the reaction CH3C(O)NCH2* + O* → CH3C(O)NCH* + OH* on Co(0001)
functional: r2SCAN+rVV10//rev-vdW-DF2
remark: not checked against measurements
reaction energy at infinite separation of the adsorbed species: 0.02 eV

CH2N(a) → CH2(a) + N(a) on the Mo(321) facet
functional: rev-vdW-DF2
remark: not checked against measurements
reaction energy at infinite separation of the adsorbed species: -0.16 eV

amorphous SiO2 with 4.1 OH per nm², reaction O-H* + MoO2Cl2 → O-MoO2Cl* + HCl at a full inhibitor layer of butyltrihydroxysilane (bound by Si(nBu)(OH)3 + H* → SiC4H11O2* + H2O; 2.8 per nm²), 1.45 nm² cell
functional: r2SCAN+rVV10
remark: not checked against measurements; one patch of a glass that a learned potential made; the slab has a lower form
ΔE_rxn (separated reactants → adsorbed products): 0.17 eV

the reaction CH3CHCHC* → CH3CCHC* + H* on Si-terminated HfSi(210) (axes b < c < a)
functional: r2SCAN+rVV10//rev-vdW-DF2
remark: not checked against measurements
reaction energy at infinite separation of the adsorbed species: 0.06 eV

clean (0001) facet of Ru, reaction Ru(EtCp)(NC4H4) → Ru(EtCp)* + NC4H4* (Ru(EtCp)(NC4H4) = (ethylcyclopentadienyl)(pyrrolyl)ruthenium) at a full inhibitor layer of (dimethylamino)trimethylsilane (bound by SiMe3(NMe2) → SiC5H14N* + ½ H2; 1.9 per nm²), 1.57 nm² cell
functional: r2SCAN+rVV10
remark: not checked against measurements; the inhibitors move aside, over an unknown barrier
ΔE_rxn (separated reactants → adsorbed products): -0.66 eV

Cl atom transfer from adsorbed SiClF2 to the Si-terminated TaSi2(10-12) surface, leaving SiF2*
functional: RPBE//rev-vdW-DF2
remark: not checked against measurements
reaction energy at infinite separation of the adsorbed species: 0.01 eV

a-Si3N4 with 4.3 NH2/nm² and 4.3 NH/nm², reaction N-H* + HfCl4 → N-HfCl3* + HCl at a full inhibitor layer of butanal (bound by butanal → C4H8O*; 0.9 per nm²), 1.16 nm² cell
functional: HSE06-D3(BJ)//r2SCAN+rVV10
remark: not checked against measurements; its edge-sharing tetrahedra may be unusually reactive; one patch of a glass that a learned potential made; the slab has a lower form
ΔE_rxn (separated reactants → adsorbed products): -1.45 eV
overall reaction energy, separated reactants to separated products: -1.00 eV

CH3OH(a) → CH2OH(a) + H(a) on the Ni(111) facet
functional: RPBE//rev-vdW-DF2
remark: not checked against measurements
reaction energy at infinite separation of the adsorbed species: 0.42 eV

stepped 4H-SiC(0001) surface with bilayer steps, H-terminated except at the reaction site, reaction H(g) + NH2* → NH* + H2(g) (abstraction by a radical) at a surface C atom at a step's edge, a neighbouring C bears H, 2.62 nm² cell
functional: HSE06-D3(BJ)//r2SCAN+rVV10
remark: not checked against measurements
reaction energy ΔE, separated reactants → separated products: -0.44 eV

otherwise H-covered Si0.75Ge0.25(001)-2×1, strained to the lattice of Si (−1.0%), reaction Ge2H6(g) → GeH3* + GeH3* (dissociative adsorption; GeH3 goes to the Ge atom and GeH3 to the Si atom) at the two atoms of one dimer (bare Si and bare Ge), 2.36 nm² cell
functional: RPBE//r2SCAN+rVV10
remark: not checked against measurements; one random arrangement of the alloy; other bonds change too; the product isn't quite the equation's
energy of the product relative to the separated reactants: -0.23 eV

clean GaP(110), reaction Zn (adatom) + Ga (top layer) → Zn (top layer) + Ga (adatom) (an adatom's exchange into the top layer), 1.25 nm² cell
functional: HSE06-D3(BJ)//r2SCAN+rVV10
remark: not checked against measurements
energy of the products relative to the reactants: 0.19 eV
reaction energy into the product at the optimal site identified: -0.26 eV

amorphous Al2O3 surface bearing 7.2 OH groups per nm², reaction [C5H7O2]* + Mo(MeCp)(CO)2(NO) → [C5H7O2]Mo(MeCp)(CO)(NO)* + CO (Mo(MeCp)(CO)2(NO) = dicarbonyl(methylcyclopentadienyl)(nitrosyl)molybdenum) at a full inhibitor layer of acetylacetone (enol) (bound by Hacac + OH* → C5H7O2* + H2O; 3.6 per nm²), 1.11 nm² cell
functional: rev-vdW-DF2//r2SCAN+rVV10
remark: not checked against measurements; one patch of a glass that a learned potential made; the slab has a lower form
ΔE_rxn (separated reactants → adsorbed products): 0.92 eV
overall reaction energy, separated reactants to separated products: 0.97 eV

reaction RhF* → Rh* + F* on Rh(111) precovered with 9.9 AlF per nm², 1.01 nm² cell
functional: optB88-vdW//rev-vdW-DF2
remark: this method puts whole depositions too far uphill; the layer rearranges into a higher form than its reference, and a lower one may exist; an adsorbed state may be short-lived
reaction energy at infinite separation of the adsorbed species: 0.73 eV

dissociation step *CF3C(O)2CHC(CF3)O → *CHC(CF3)O + *CF3C(O)O on the (211) facet of Ir
functional: r2SCAN+rVV10//rev-vdW-DF2
remark: not checked against measurements
reaction energy at infinite separation of the adsorbed species: -1.33 eV

MoO2(NH)Br2* rearrangement to MoO2(HBr)NBr* over Mo/N-terminated β-Mo2N(001)
functional: optB88-vdW//rev-vdW-DF2
remark: this method puts whole depositions too far uphill
reaction energy at infinite separation of the adsorbed species: 1.40 eV

clean (110) facet of W, reaction [C4H3N]H* + MoCl5 → [C4H3N]MoCl4* + HCl at a full inhibitor layer of pyrrole (bound by pyrrole → C4H4N* + ½ H2; 4.7 per nm²), 1.48 nm² cell
functional: optB88-vdW//r2SCAN+rVV10
remark: not checked against measurements; the separated products may be too high
overall reaction energy, separated reactants to separated products: -0.62 eV